PBEsol+DMFT predicts that Co2Fe3CrY2C2 (space group Fmmm, #69) has a maximum dynamically screened moment of a d shell in the paramagnetic state of 1.707 μ_B and a maximum instantaneous local moment of a d shell of 2.444 μ_B.
HSEsol predicts that an I substitutional on Te in Y3SnTe2 (yttrium tin telluride) (space group Immm, #71) (doped with 25% iodine) has an average DOS within approximately ±0.4 eV of the Fermi level of 0.369 states/eV per atom.
r²SCAN predicts that Sn substituting for Al in Co2FeAl (space group Fm-3m) (1 in 8) has a lattice parameter a of 5.698 Å, a ⟨dNN⟩ (dopant site, 8-fold coordination) of 2.525 Å and a lattice volume change on a per-atom basis of 2.111 %.
r2SCAN+rVV10 predicts that a free-standing 2D crystal of In2TeS (remark: doubtful) has an ionization potential of 5.9 eV.
HSE06 predicts that a Te substitutional on Sb in Ge2SbS3 (space group P-1, #2) (1 of 6 replaced) has an average DOS within approximately ±0.4 eV of the Fermi level of 0.150 states/eV per atom.
GGA-PBEsol gives a Mn substitutional on Ti in Ti2CAs (space group R-3m, #166) (1 of 14 replaced) a substitutional energy of 1.7 eV.
r²SCAN predicts that SrIr2As2 (space group I4/mmm) has a calculated band gap Eg of 0.0 eV.
GGA-PBEsol gives a Sn substitutional on Bi in Bi2MoO6 (bismuth molybdenum oxide) (space group P42/mnm, #136) (doped with 25% tin) a net spin magnetization integrated over the cell of 0.964 μ_B and a maximum local spin moment of 0.289 μ_B.
GGA-PBEsol predicts that Ru2Ir2Co intermetallic (space group R3m, #160) has a volume of 13 Å3/atom.
r2SCAN+D3(BJ) gives a sheet of Sn3PtS8 (space group P2/m) (2 layers) a cleavage energy Ecl of 0.3 J/m2.
mBEEF predicts that Cd3Mg2Se2Te3(010) surface (space group Imm2, #44) (film 8.9 angstroms in thickness) (remark: doubtful: it includes the strain energy of another functional's geometry) has a surface energy per unit area of 0.3 J/m2.
AM05 predicts that the (11-20) surface plane of CoCu3 intermetallic (space group P-6m2, #187) (film 7.5 angstroms in thickness) (remark: doubtful: it includes the strain energy of another functional's geometry) has a surface energy per unit area of 2.4 J/m2.
HSE06 predicts that the (010) surface plane of LuO2 (lutetium oxide) (space group C2/m, #12) (film 3.6 angstroms in thickness) has a calculated lowest direct bandgap of 4.074 eV.
GGA-PBEsol gives the (001) surface plane of Ta3Al2C (tantalum aluminum carbide) (space group P4132, #213) (film 8.8 angstroms in thickness) a surface energy per unit area of 3.1 J/m2.
r²SCAN predicts that a neutral vacancy on the Hf sublattice in Zr2Hf4CN5 (space group C2/m, #12) (36-atom simulation cell) has an average DOS within approximately ±0.4 eV of the Fermi level of 0.211 states/eV per atom.
PET-MAD-S 1.6 (machine-learned potential) predicts that a neutral vacancy on the Cu sublattice in ZrRh2Cu intermetallic (space group Fm-3m, #225) (32 atoms per supercell, pure elements as reference) has a ΔEf of 1.5 eV.